| Compound | Case | Functional | Remark | Bader atomic charge q(Co) in the electronic ground state [e] | q_Bader(Co) with the core hole (hole charge included) [e] | Co atomic spin moment (ground state) [μB] | Local spin moment m_s(Co) with the core hole present [μB] |
|---|---|---|---|---|---|---|---|
| bare Co(0001) surface | surface Co atom (bonded to H and 9 Co; level with the adsorbate-free surface's top heavy atom; one of 2 alike) beside the adsorbed product of the step NH3 → NH2* + H* (NH3 dissociates at a bond to H), at a coverage of 1.19/nm² | r2SCAN on r2SCAN+rVV10 geometries | the product may have lower forms | 0.06 | -0.06 | 1.83 | 0.48 |